First-principles data

MS2 run on Mg2Si (space group P-62m), neutral Mg-on-Si antisite (site 1 of 2), 54-atom cell finished: N(E) within ~0.4 eV of E_F = 0.241 states/eV per atom
DFT-HSE06 run on V2Co3NiSi6 (space group R3m), Vac_Co^{0} defect (site 3 of 3), 36-atom cell, from the pure elements (remark: doubtful: it includes the strain energy of another functional's geometry) finished: ΔE_f = 1.93 eV
HISS run on Y2Pt3ZnGa4 (space group C222), Cu substituting for Pt (4-fold site), 1 in 9 finished: N(E) within ~0.4 eV of E_F = 0.392 states/eV per atom
DFT-PBEsol run on Mg3Cd3S4Te2 (space group P3m1), Br_Te defect (next to 3 Cd and 1 Mg), 1 in 8 (remark: doubtful) finished: ΔE_sub = -0.23 eV
mBEEF run on TiAgCuAl9 (space group P4mm), neutral Ag-on-Al antisite (next to 8 Al and 4 Ti), 24-atom cell finished: N(E) within ~0.4 eV of E_F = 0.422 states/eV per atom
DFT-PBEsol run on Pd6Au3In2Sb (space group Immm), (001)-oriented surface, 12.9 Å film finished: calculated band gap = 0.00 eV
DFT (LDA) run on BaSrCu3O5 (space group Amm2) (remark: doubtful: it includes the strain energy of another functional's geometry) finished: excess enthalpy over a mechanical mixture of Cmmm Sr2Cu3O5 and Cmmm Ba2Cu3O5 = 14.95 meV/atom
DFT-HSE06 run on SrCa4Au2 (space group P2_1/m), (100)-oriented surface, 7.6 Å film finished: calculated band gap = 0.00 eV
HSEsol run on Mg2Pb3S4Se (space group R-3m) finished: calculated band gap = 0.80 eV
DFT-PBEsol run on BaPtAl2 (space group R3m), V_Al^{0} defect (site 1 of 2), 32-atom cell, from the pure elements (remark: doubtful) finished: ΔE_f = 1.56 eV
r2SCAN-L run on Ag4AlGa3Te8 (space group P1) (remark: doubtful: it includes the strain energy of another functional's geometry) finished: ΔH_f = -0.30 eV/atom
SevenNet-0+D3(BJ) (machine-learned potential) run on In6TeSeF14 (space group Cm) (remark: doubtful: this method may have relaxed the cell to another structure than the given one) finished: excess enthalpy over a mechanical mixture of P3m1 In3SeF7 and P3m1 In3TeF7 = 3.129 meV/atom
HISS run on CaYAgS3 (space group P2_1/m), (100)-oriented surface, 7.3 Å film finished: valence band maximum below the vacuum level = 5.79 eV
HISS run on Ga2V2O7 (space group C2/m), (110)-oriented surface, 9.7 Å film finished: net magnetization = 0.18 μB per atom
DFT-r2SCAN run on YNiZn3 (space group P2_1/m), (010)-oriented surface, 6.0 Å film finished: N(E) within ~0.2 eV of E_F = 0.526 states/eV per atom
r2SCAN+SOC run on Ti3VC2Sb2 (space group P3m1), (11-20)-oriented surface, 6.4 Å film (remark: doubtful: it includes the strain energy of another functional's geometry) finished: surface energy σ = 1.74 J m-2
PBEsol+D3(BJ) run on RbCu2I3 (space group Pnma), (100)-oriented surface, 13.9 Å film finished: valence band maximum below the vacuum level = 4.47 eV
DFT-HSE06 run on KNaGdTaO5 (space group P4/nmm) finished: largest atomic spin magnetic moment = 6.955 μ_B
DFT-r2SCAN run on ordered Rb0.8K0.2H (space group R-3m), V_Rb^{0} defect (site 2 of 2), 40-atom cell finished: calculated largest gap near E_F = 3.368 eV, calculated energy separation between the highest filled and lowest empty states = 0.000 eV
DFT-HSE06 run on Zr4Ni7PdSb4 (space group Cmc2_1), far pair (remark: doubtful: it includes the strain energy of another functional's geometry) finished: pair interaction energy E_int (negative values indicate attraction) = -0.045 eV
r2SCAN+D3(BJ)-ATM run on PbFCl-type CaHCl, O_Cl defect, 1 in 16 finished: total magnetization of the cell = 1 μ_B, largest atomic spin magnetic moment = 0.839 μ_B
DFT-PBEsol run on Ta5Mn4Rh (space group P4/mmm) finished: average volume per atom = 14.2 Å³ per atom
PBEsol+D3(BJ)+U+SOC run on KPrS2 (space group R-3m) finished: largest atomic spin magnetic moment = 1.864 μ_B, maximum absolute local orbital moment = 2.240 μ_B
N12 run on chalcopyrite CuGaS2 (space group I-42d), Ca_Cu defect, 1 in 10 finished: calculated largest gap near E_F = 1.055 eV, calculated energy separation between the highest filled and lowest empty states = 0.000 eV [experiment: undoped CuGaS2 (chalcopyrite, I-42d): band gap 2.5 eV (298 K, direct)]
r2SCAN+D3(BJ)-ATM run on Sr2ScIr4Ge3 (space group P-4m2), Al_Ge defect (4-fold site), 1 in 12 finished: ΔE_sub = -0.39 eV
rev-vdW-DF2 run on Sr2Pb4O4Br3Cl (space group P1) finished: average volume per atom = 25.5 Å³ per atom
optB88-vdW run on Cd2ZnTe3 (space group P1), Cu substituting for Zn (site 2 of 2), 1 in 4 (remark: doubtful: it includes the strain energy of another functional's geometry) finished: ΔE_sub = 1.12 eV
MACE-MPA-0 (machine-learned potential) run on Ca2InGaPN (space group Imm2) finished: maximum phonon frequency at Γ (simulation cell) = 624.0 cm^-1, excess enthalpy over a mechanical mixture of P4mm Ca2InGaN2 and P4mm Ca2InGaP2 = 79.45 meV/atom
DFT-r2SCAN run on V5Al3 (space group I4/mmm), (100)-oriented surface, 5.5 Å film finished: work function = 4.52 eV
DFT-HSE06 run on scheelite-type RbO4I, (001)-oriented surface, 12.9 Å film finished: surface energy σ = 0.13 J m-2
MACE-MPA-0 (machine-learned potential) run on Ti2PdNi2 (space group P4/mbm) finished: average volume per atom = 13.8 Å³ per atom
WC run on Pd5CuGa6 (space group C2/m), Cu_Pd^{0} defect (site 3 of 3), 36-atom cell (remark: doubtful: the average over energy may be far from the value at the Fermi level itself, and can even change the other way) finished: N(E) within ~0.4 eV of E_F = 0.284 states/eV per atom